compound & space group & theory & remark & highest-frequency Γ mode without LO–TO splitting [cm⁻¹] \\
\hline
Hg2Zn3S4Se & I-4m2 & PBEsol & without LO-TO splitting & 308 \\